1. Ca2AuZn3 [Cm, No. 8]: HSEsol+SOC theoretical band gap 0.00 eV